Simulation summary

Q: What does DD-PBE0 on HSE06 geometries give for the complex formed by substitutional Li on the Ga site and substitutional Si on the Ga site in monoclinic Ga<sub>2</sub>O<sub>3</sub> (charge +1, spin 1, on the Ga site with 4 O at a mean 1.84 Å and the Ga site with 4 O at a mean 1.84 Å, about C1 symmetry, nucleus: Li with 4 O at 1.84 to 1.97 Å, part of the defect, 1.97 Å from the atom with the most spin)?
A: The isotropic ⁷Li hyperfine coupling a is -2.89 MHz, the axial ⁷Li hyperfine coupling b (A∥ = a + 2b) is -1.54 MHz, the quadrupole coupling eQVzz/h of ⁷Li is -0.14 MHz and the net spin on the atom (in its Voronoi cell) is -0.004 electrons.

Q: What does DD-PBE0 on HSE06 geometries give for the complex formed by substitutional Li on the Mg site and an O vacancy in rock-salt MgO (charge 0, spin 1/2, about C4v symmetry, nucleus: Li with 5 O at 1.98 to 2.16 Å, part of the defect, 4.46 Å from the atom with the most spin)?
A: The isotropic ⁷Li hyperfine coupling a is 6.50 MHz, the axial ⁷Li hyperfine coupling b (A∥ = a + 2b) is 1.81 MHz, the quadrupole coupling eQVzz/h of ⁷Li is -0.05 MHz and the net spin on the atom (in its Voronoi cell) is 0.081 electrons.

Task: estimate the hybrid DFT (HSE06) result for Fe on Ga's site next to interstitial Li in wurtzite GaN [P63mc] (charge +1, spin 5/2, about Cs symmetry, nucleus: Li with 3 N at 1.93 to 1.94 Å and 6 Ga at 2.31 to 2.40 Å, part of the defect, 3.92 Å from the atom with the most spin).
Answer: isotropic ⁷Li hyperfine coupling a 1.51 MHz, axial ⁷Li hyperfine coupling b (A∥ = a + 2b) 0.63 MHz, quadrupole coupling eQVzz/h of ⁷Li -0.19 MHz, net spin on the atom (in its Voronoi cell) 0.012 electrons, net s spin on the atom (in its PAW sphere) 0.001 electrons and net p spin on the atom (in its PAW sphere) 0.002 electrons

Q: What does hybrid DFT (HSE06) give for substitutional Li on the Al site in wurtzite AlN (charge 0, spin 1, about Cs symmetry, nucleus: Li with 4 N at 1.90 to 2.29 Å, part of the defect, 2.2 Å from the atom with the most spin)?
A: The isotropic ⁷Li hyperfine coupling a is -8.42 MHz, the axial ⁷Li hyperfine coupling b (A∥ = a + 2b) is -1.48 MHz, the quadrupole coupling eQVzz/h of ⁷Li is 0.43 MHz, the field-gradient asymmetry η is 0.38, the net spin on the atom (in its Voronoi cell) is 0.061 electrons and the net s spin on the atom (in its PAW sphere) is -0.002 electrons.